Calculated properties

Zr2Si [I4/mcm, No. 140], anti-site disordering, long-range atomic order 0.74, ordered limit 1, random limit 0 by GGA-PBEsol -> typical nearest-neighbour Si–Si separation 2.58 Å, typical shortest Si–Zr distance for each Si atom 2.73 Å, typical nearest-neighbour Zr–Zr separation 2.94 Å
Ni2Si [Pnma, No. 62], randomly distributed Si vacancies, starting from ferromagnetic order, with defects on 36% of silicon positions, or 12.0 out of 100 sites in the crystal by GGA-PBEsol (remark: the lattice partly rebuilt itself on relaxing; not fully relaxed) -> typical nearest-neighbour Si–Si separation 3.01 Å, typical shortest Si–Ni distance for each Si atom 2.23 Å, typical nearest-neighbour Ni–Ni separation 2.39 Å